* NbN in Fm-3m, in biaxial tension in (100), equal strains in the plane, free along its normal: r²SCAN (remark: in r2SCAN the structure is unstable, or nearly so, even before it's strained) mean in-plane true stress (at 0.8% biaxial strain) 5.89 GPa, mean in-plane true stress (at 2% biaxial strain) 13.3 GPa, mean in-plane true stress (at 4% biaxial strain) 23.2 GPa, mean in-plane true stress (at 6% biaxial strain) 30.4 GPa, mean in-plane true stress (at 8% biaxial strain) 35.0 GPa, mean in-plane true stress (at 10% biaxial strain) 37.9 GPa
* cubic SiC in F4̄3m, No. 216, isotropic in-plane tensile strain, (111) orientation, out-of-plane lattice spacing optimized: RPBE mean in-plane true stress (at 24% biaxial strain) 41.2 GPa
* cubic PtAl₂ in Fm3̄m, No. 225, fluorite lattice, stretched by the same strain in all directions in the (111) plane, thickness free to change: r²SCAN (remark: past the first instability in r2SCAN) mean in-plane true stress (at 20% biaxial strain) 24.5 GPa, mean in-plane true stress (at 22% biaxial strain) 24.0 GPa
* cubic CoAl in Pm3̄m, No. 221, isotropic in-plane tensile strain, (100) orientation, out-of-plane lattice spacing optimized: PBEsol mean in-plane true stress (at 0.8% biaxial strain) 2.63 GPa, mean in-plane true stress (at 2% biaxial strain) 6.57 GPa, mean in-plane true stress (at 4% biaxial strain) 12.4 GPa
* cubic Ru in Fm3̄m, No. 225, isotropic in-plane tensile strain, (111) orientation, out-of-plane lattice spacing optimized: PBEsol (remark: past the first instability in r2SCAN) mean in-plane true stress (at 4% biaxial strain) 25.0 GPa, mean in-plane true stress (at 6% biaxial strain) 33.2 GPa, mean in-plane true stress (at 8% biaxial strain) 39.1 GPa, mean in-plane true stress (at 10% biaxial strain) 43.1 GPa, mean in-plane true stress (at 12% biaxial strain) 45.4 GPa, mean in-plane true stress (at 14% biaxial strain) 45.9 GPa